Q: What does DFT (LDA) give for W2Mo2Ge3Si5 [P4mm, #99]?
A: The average volume per atom is 13.7 Å^3/atom.